## interstitial Mo in amorphous Na2Si2O5, +1 charge state, Fermi level at the middle of the gap, averaged over supercells using the most stable site in each
r²SCAN results
remark: not checked against measurements; a learned potential made the glass
solution energy (against bulk Mo): 2.80 eV
solution energy (against a free Mo atom): -2.82 eV

## interstitial Ir in amorphous Al2SiO5, +3 charge state, Fermi level at the middle of the gap, averaged over supercells using the most stable site in each
r²SCAN results
remark: not checked against measurements; a learned potential made the glass
solution energy (against bulk Ir): 6.99 eV
solution energy (against a free Ir atom): -0.12 eV

## Ni2Al3 in P-3m1, no. 164, S bound to the Ni vacancy, S coordination: 7 Al, incl. E_f(V_Ni) vs. elemental Ni, S source: S2 gas
r²SCAN+rVV10 on rescaled r²SCAN geometries results
remark: not checked against measurements
solution energy (without zero-point energy): 1.29 eV
solution energy (with zero-point energy from r2SCAN): 1.32 eV

## ZrN in Fm-3m, no. 225, indium at the zirconium position, chemical-potential range limited by precipitation of the pure elements or by vacancies forming spontaneously, without other compounds as competing phases
optB86b-vdW on r²SCAN geometries results
remark: not checked against measurements
solution energy (Zr-rich, In from bulk In): 4.95 eV
solution energy (N-rich, In from bulk In): 2.13 eV

## As2Se3 glass, one Ar atom, energetically preferred site in one glass model, centered 3.25 Å from the nearest atom of the unperturbed network, closest approach Ar–Se at 3.57 Å
r²SCAN+rVV10 results
remark: not checked against measurements; a learned potential made the glass
solution energy (from the free gas, negative if bound): -0.17 eV
zero-point correction to the solution energy: 0.01 eV

## W2C in P-31m, O trapped at a vacancy of W, O next to 3 W and 1 C, including the vacancy's formation, O taken from O2 gas, removed W referred to the pure element
r²SCAN results
remark: not checked against measurements
solution energy (without zero-point energy): -0.46 eV
solution energy (with zero-point energy): -0.42 eV

## TaN in P-6m2, V on Ta's site
RPBE on r²SCAN geometries results
remark: not checked against measurements
solution energy (against bulk V and bulk Ta): 0.19 eV

## ZrSiO4 glass, one H2 molecule, energetically preferred site in one glass model, centered 2.79 Å from the nearest atom of the unperturbed network, closest approach H–O at 2.47 Å
PBE0-D3(BJ) on r²SCAN+rVV10 geometries results
remark: not checked against measurements; a learned potential made the glass
solution energy (from the free gas, negative if bound): -0.16 eV